crystal  space group  system  functional  result
Fe5Si3  P63/mcm  Rh substituting for Si, 16.7% Rh  r2SCAN  density of states within about 0.4 eV of the Fermi level 0.634 states/eV per atom; spin polarisation near the Fermi level -50.24 %; net spin moment of the cell 23.7 μB; largest spin moment on one atom 2.944 μB
Mg₁₂PtIn₃  No. 123  neutral V_{In} (site 1 of 2), 32-atom supercell  r2SCAN-L  density of states within about 0.4 eV of the Fermi level 0.427 states/eV per atom
CaPd12Sn3  P4/mmm  -  rMS-RPBEl  density of states within about 0.4 eV of the Fermi level 0.566 states/eV per atom
La2Rh3AuSb4  C222  -  WC  density of states within about 0.4 eV of the Fermi level 0.504 states/eV per atom
Ag₁₁CuSn₃Sb  No. 25  neutral V_{Sn} (next to 12 Ag), 32-atom supercell  LDA  density of states within about 0.4 eV of the Fermi level 0.293 states/eV per atom
1T-TaS₂  No. 164  Zn_{Ta}, x_Zn = 25%  rVV10  density of states within about 0.4 eV of the Fermi level 0.287 states/eV per atom
Cu₅In  No. 65  -  r2SCAN  density of states within about 0.4 eV of the Fermi level 0.297 states/eV per atom
Ti₃Zn₃N  No. 227  Mo_{Ti}, site fraction 1/12  LDA  density of states within about 0.4 eV of the Fermi level 0.670 states/eV per atom